MgIr2 (P63/mmc), neutral Ir vacancy (12-fold site), 36-atom cell by r2SCAN meta-GGA -> mean outward shift of the defect site's first shell of neighbours -0.034 Å, largest shift of a host atom 0.145 Å
Al2Co8NbTi (P3m1), neutral cobalt-on-aluminum antisite (Co_Al) (next to 3 Al, 12 Co and 1 Ti), supercell of 36 atoms by r2SCAN meta-GGA (remark: doubtful) -> mean outward shift of the defect site's first shell of neighbours -0.028 Å, largest shift of a host atom 0.141 Å
F6OsRb2 (Fm-3m), neutral osmium vacancy defect (Vac_Os), supercell of 36 atoms by r2SCAN meta-GGA -> mean outward shift of the defect site's first shell of neighbours 0.430 Å, largest shift of a host atom 0.508 Å
CoNi5Pd (I4mm), neutral palladium-on-cobalt antisite (Pd_Co), supercell of 35 atoms by GGA-PBEsol -> mean outward shift of the defect site's first shell of neighbours 0.061 Å, largest shift of a host atom 0.063 Å
GeMg2O8Si2 (C2/m), neutral oxygen vacancy defect (Vac_O) (site 2 of 4), supercell of 26 atoms by HSE06 hybrid DFT (remark: doubtful: the result may have an error that comes from the set-up or the analysis) -> mean outward shift of the defect site's first shell of neighbours 0.027 Å
C2GaTi4 (Cmcm), neutral gallium-on-carbon antisite (Ga_C), supercell of 42 atoms by r2SCAN meta-GGA -> mean outward shift of the defect site's first shell of neighbours 0.225 Å, largest shift of a host atom 0.341 Å
TiTaPt2Al4 (Pmm2), neutral Al vacancy (site 3 of 4), 32-atom cell by r2SCAN meta-GGA -> mean outward shift of the defect site's first shell of neighbours -0.048 Å, largest shift of a host atom 0.143 Å
La8P3SbTe4 (R-3m), neutral antimony-on-tellurium antisite (Sb_Te) (site 2 of 2), supercell of 32 atoms by r2SCAN meta-GGA -> mean outward shift of the defect site's first shell of neighbours -0.057 Å, largest shift of a host atom 0.060 Å
Nb4Ru5Zn (P4/mmm), neutral zinc vacancy defect (Vac_Zn), supercell of 40 atoms by r2SCAN meta-GGA -> mean outward shift of the defect site's first shell of neighbours -0.022 Å, largest shift of a host atom 0.089 Å
Ga4Al3P4As3 (Imm2), neutral P vacancy (site 1 of 4), 28-atom cell by r2SCAN meta-GGA -> mean outward shift of the defect site's first shell of neighbours -0.112 Å, largest shift of a host atom 0.747 Å
Ag3Ba2GaIn4 (P-4m2), neutral silver vacancy defect (Vac_Ag) (4-fold site), supercell of 30 atoms by r2SCAN meta-GGA -> mean outward shift of the defect site's first shell of neighbours -0.405 Å, largest shift of a host atom 0.429 Å
Ge5TeY8 (I-4), neutral yttrium-on-germanium antisite (Y_Ge) (site 1 of 2), supercell of 28 atoms by r2SCAN meta-GGA -> mean outward shift of the defect site's first shell of neighbours 0.168 Å, largest shift of a host atom 0.232 Å